Calculated properties

HSE run on Ca2PtAuP2 [P-6m2], +3% isotropic strain within the (001) plane finished: density of states within about 0.2 eV of the Fermi energy = 0.155 states/eV per atom, strain energy = 14.94 meV atom⁻¹, direction-averaged in-plane stress σip (positive for tension) = 3.948 GPa
SevenNet-0 (machine-learned potential) run on HfNbNi [Ima2] finished: atomic volume = 17 Å3/atom